Simulation summary

Calculations on the complex formed by a zinc vacancy and an indium atom occupying a zinc lattice site in wurtzite ZnO [P6_3mc] (total magnetic moment 1 μB for q = 0 and 0 μB for q = -1) with HISS (remark: such values missed their lab check) yield a vertical emission energy for radiative electron capture at charge state 0 of 1.05 eV, a vertical absorption energy for exciting an electron from the defect at charge -1 to the conduction band of 3.04 eV, a vertical emission energy for radiative capture of a hole by the defect in charge state -1 of 0.42 eV and a vertical absorption energy for exciting a valence band electron to the defect at charge 0 of 2.42 eV.

With DFT-r2SCAN, we obtain for the complex formed by hydrogen in an interstitial position and a titanium atom occupying an aluminum lattice site in wurtzite AlN (total magnetic moment 0 μB for q = 0 and 1 μB for q = -1) (remark: such energies were too low in their lab check) a vertical emission energy for radiative electron capture at charge state 0 of 0.38 eV, a vertical absorption energy for exciting an electron from the defect at charge -1 to the conduction band of 1.81 eV, a vertical emission energy for radiative capture of a hole by the defect in charge state -1 of 3.10 eV and a vertical absorption energy for exciting a valence band electron to the defect at charge 0 of 4.53 eV.

Calculations on the complex formed by a gallium vacancy and a fluorine atom occupying an oxygen lattice site in monoclinic Ga2O3 (mean bond lengths 1.84 Å to the 4 O neighbours of the Ga site and 1.91 Å to the 3 Ga neighbours of the O site, net magnetization 2 μB at charge 0 and 1 μB at charge -1) with HISS (remark: the host also self-traps holes; such values missed their lab check) yield a vertical emission energy for radiative capture of a hole by the defect in charge state -1 of 0.36 eV and a vertical absorption energy for exciting a valence band electron to the defect at charge 0 of 3.36 eV.

Calculations on the complex formed by a manganese atom occupying a gallium lattice site and a germanium atom occupying a gallium lattice site in wurtzite GaN (total magnetic moment 4 μB for q = +1 and 5 μB for q = 0) with DD-r2SCAN (remark: such values missed their lab check) yield a vertical emission energy for radiative electron capture at charge state +1 of 1.62 eV, a vertical absorption energy for exciting an electron from the defect at charge 0 to the conduction band of 2.98 eV, a vertical emission energy for radiative capture of a hole by the defect in charge state 0 of 0.71 eV and a vertical absorption energy for exciting a valence band electron to the defect at charge +1 of 2.07 eV.

With DFT-r2SCAN, we obtain for the complex formed by a carbon atom occupying an oxygen lattice site and an arsenic atom occupying a silicon lattice site in low quartz (SiO2) (total magnetic moment 1 μB for q = +2 and 0 μB for q = +1) (remark: it has rearranged away from the named sites; the same atoms are lower as another defect; such energies were too low in their lab check) a vertical emission energy for radiative electron capture at charge state +2 of 4.96 eV and a vertical absorption energy for exciting a valence band electron to the defect at charge +2 of 1.65 eV.

Calculations on Mg on C's site in C [Fd-3m] (net spin 1 μB at charge -1 and 0 μB at charge -2) with DFT-r2SCAN (remark: such energies were too low in their lab check) yield a vertical emission energy for radiative electron capture at charge state -1 of 1.80 eV and a vertical absorption energy for exciting a valence band electron to the defect at charge -1 of 2.56 eV.

With DFT-r2SCAN, we obtain for the complex formed by hydrogen in an interstitial position and an oxygen vacancy in ordered Hf0.5Zr0.5O2 [Pc] (on the O sublattice with 2 Hf and 1 Zr neighbours, average bond length 2.11 Å, total magnetization 1 μB for q = +2 and 0 μB for q = +1, in a metastable structure at q = +1) (remark: one charge is never the lowest (negative U); the pair isn't bound at some charges; such energies were too low in their lab check) a vertical emission energy for radiative electron capture at charge state +2 of 0.38 eV and a vertical absorption energy for exciting an electron from the defect at charge +1 to the conduction band of 2.02 eV.

Calculations on the complex formed by a hafnium atom occupying a silicon lattice site and a carbon atom occupying a silicon lattice site in beta-Si3N4 [P6_3/m] (total magnetic moment 0 μB for q = -2 and 1 μB for q = -3) with DFT-r2SCAN (remark: it has rearranged away from the named sites; such energies were too low in their lab check) yield a vertical emission energy for radiative electron capture at charge state -2 of 0.20 eV, a vertical absorption energy for exciting an electron from the defect at charge -3 to the conduction band of 1.87 eV, a vertical emission energy for radiative capture of a hole by the defect in charge state -3 of 3.12 eV and a vertical absorption energy for exciting a valence band electron to the defect at charge -2 of 4.78 eV.

With DFT-r2SCAN, we obtain for the complex formed by the silicon self-interstitial and a substitutional antimony impurity in c-Si (total magnetic moment 0 μB for q = +3 and 1 μB for q = +2, metastable configuration at q = +2) (remark: the pair isn't bound at some charges; such energies were too low in their lab check) a vertical emission energy for radiative electron capture at charge state +3 of 0.55 eV and a vertical absorption energy for exciting a valence band electron to the defect at charge +3 of 0.23 eV.

Calculations on the complex formed by oxygen in an interstitial position and a silicon vacancy in zinc-blende Si0.5Ge0.5 [F-43m] (alloy with ordered site occupancy, spin-only moment 1 μ_B at charge state -1, 0 μ_B at charge state -2) with DFT-HSE06 (remark: the same atoms are lower as another defect; such energies were too low in their lab check) yield a vertical emission energy for radiative electron capture at charge state -1 of 0.08 eV, a vertical absorption energy for exciting an electron from the defect at charge -2 to the conduction band of 0.38 eV, a vertical emission energy for radiative capture of a hole by the defect in charge state -2 of 0.72 eV and a vertical absorption energy for exciting a valence band electron to the defect at charge -1 of 1.01 eV.

Calculations on a zinc atom occupying an indium lattice site in bixbyite In2O3 (at the In site with 6 O neighbors (average distance 2.19 Å), spin moment 1 μB in the 0 charge state and 0 μB in the -1 charge state, with the 0 charge state in a metastable structure) with DD-r2SCAN (remark: the same atoms are lower as another defect; such values missed their lab check) yield a vertical emission energy for radiative electron capture at charge state 0 of 0.85 eV and a vertical absorption energy for exciting an electron from the defect at charge -1 to the conduction band of 2.95 eV.

Calculations on the complex formed by fluorine in an interstitial position and a carbon-on-silicon antisite defect in 4H-SiC (h configuration on the Si sublattice, M(q = +1) = 0 μ_B, M(q = 0) = 1 μ_B) with DFT-r2SCAN (remark: one charge is never the lowest (negative U); such energies were too low in their lab check) yield a vertical emission energy for radiative electron capture at charge state +1 of 0.59 eV, a vertical absorption energy for exciting an electron from the defect at charge 0 to the conduction band of 1.70 eV, a vertical emission energy for radiative capture of a hole by the defect in charge state 0 of 0.90 eV and a vertical absorption energy for exciting a valence band electron to the defect at charge +1 of 2.01 eV.

With DD-r2SCAN, we obtain for a beryllium atom occupying an aluminum lattice site in alpha-Al2O3 [R-3c] (total magnetic moment 3 μB for q = +2 and 2 μB for q = +1) (remark: the spin is unsure; such values missed their lab check) a vertical emission energy for radiative electron capture at charge state +2 of 7.18 eV and a vertical absorption energy for exciting a valence band electron to the defect at charge +2 of 2.97 eV.

With HISS, we obtain for a rhodium atom occupying a titanium lattice site in rutile (TiO2) (total magnetic moment 1 μB for q = 0 and 0 μB for q = -1) (remark: depends on the cell's size; the host also self-traps holes; such values missed their lab check) a vertical emission energy for radiative capture of a hole by the defect in charge state -1 of 0.76 eV and a vertical absorption energy for exciting a valence band electron to the defect at charge 0 of 2.32 eV.

Calculations on a nitrogen-on-oxygen antisite defect in sinoite (Si2N2O) (total magnetic moment 2 μB for q = +1 and 1 μB for q = 0, metastable configuration at q = 0) with DFT-HSE06 (remark: such energies were too low in their lab check) yield a vertical emission energy for radiative electron capture at charge state +1 of 5.28 eV and a vertical absorption energy for exciting a valence band electron to the defect at charge +1 of 1.32 eV.

Calculations on the complex formed by a lithium atom occupying a zinc lattice site and a fluorine atom occupying an oxygen lattice site in Ga1 In1 O4 Zn1 [P2/m] (cation-ordered structure, O site coordinated by 3 In + 1 Zn, average distance 2.12 Å, total magnetic moment 1 μB for q = +1 and 0 μB for q = 0, metastable configuration for q = +1) with DD-r2SCAN (remark: such values missed their lab check) yield a vertical emission energy for radiative electron capture at charge state +1 of 1.90 eV and a vertical absorption energy for exciting a valence band electron to the defect at charge +1 of 2.18 eV.

Calculations on C on La's site in hexagonal La2O3 [P-3m1] (net spin 2 μB at charge -3 and 1 μB at charge -4) with DD-r2SCAN (remark: the same atoms are lower as another defect; the host also self-traps holes; such values missed their lab check) yield a vertical emission energy for radiative capture of a hole by the defect in charge state -4 of 3.78 eV and a vertical absorption energy for exciting a valence band electron to the defect at charge -3 of 5.89 eV.

Calculations on the complex formed by copper in an interstitial position and a lanthanum atom occupying a hafnium lattice site in monoclinic HfO2 [P2_1/c] (total magnetic moment 1 μB for q = +1 and 0 μB for q = 0) with DFT-HSE06 (remark: such energies were too low in their lab check) yield a vertical emission energy for radiative electron capture at charge state +1 of 1.62 eV and a vertical absorption energy for exciting an electron from the defect at charge 0 to the conduction band of 4.88 eV.

With HISS, we obtain for a gold atom occupying a magnesium lattice site in rock-salt MgO (total magnetic moment 0 μB for q = +3 and 1 μB for q = +2) (remark: such values missed their lab check) a vertical emission energy for radiative electron capture at charge state +3 of 4.81 eV and a vertical absorption energy for exciting a valence band electron to the defect at charge +3 of 3.00 eV.

With DFT-r2SCAN, we obtain for an oxygen vacancy in wurtzite BeO (total magnetic moment 0 μB for q = +2 and 1 μB for q = +1) (remark: such energies were too low in their lab check) a vertical emission energy for radiative electron capture at charge state +2 of 3.43 eV, a vertical absorption energy for exciting an electron from the defect at charge +1 to the conduction band of 7.43 eV, a vertical emission energy for radiative capture of a hole by the defect in charge state +1 of 1.13 eV and a vertical absorption energy for exciting a valence band electron to the defect at charge +2 of 5.13 eV.

With DFT-r2SCAN, we obtain for a sulfur vacancy in tungstenite (WS2) [P6_3/mmc] (total magnetic moment 0 μB for q = 0 and 1 μB for q = -1) (remark: such energies were too low in their lab check) a vertical emission energy for radiative electron capture at charge state 0 of 0.11 eV, a vertical absorption energy for exciting an electron from the defect at charge -1 to the conduction band of 0.29 eV, a vertical emission energy for radiative capture of a hole by the defect in charge state -1 of 0.79 eV and a vertical absorption energy for exciting a valence band electron to the defect at charge 0 of 0.98 eV.

Calculations on Be on Ga's site next to a vacancy of As in zinc-blende GaAs [F-43m] (net spin 0 μB at charge +2 and 1 μB at charge +1) with DD-r2SCAN (remark: one charge is never the lowest (negative U); such values missed their lab check) yield a vertical emission energy for radiative electron capture at charge state +2 of 0.52 eV and a vertical absorption energy for exciting a valence band electron to the defect at charge +2 of 0.83 eV.

With DFT-HSE06, we obtain for a bismuth atom occupying a zirconium lattice site in monoclinic ZrO2 [P2_1/c] (total magnetic moment 1 μB for q = 0 and 0 μB for q = -1) (remark: one charge is never the lowest (negative U); the host also self-traps holes; such energies were too low in their lab check) a vertical emission energy for radiative capture of a hole by the defect in charge state -1 of 1.00 eV and a vertical absorption energy for exciting a valence band electron to the defect at charge 0 of 2.79 eV.

Calculations on a vanadium atom occupying an yttrium lattice site in cubic Y2O3 [Ia-3] (6-fold O-coordinated Y site, mean distance 2.28 Å, total magnetic moment 0 μB for q = +2 and 1 μB for q = +1) with DFT-HSE06 (remark: such energies were too low in their lab check) yield a vertical emission energy for radiative electron capture at charge state +2 of 2.24 eV and a vertical absorption energy for exciting an electron from the defect at charge +1 to the conduction band of 4.96 eV.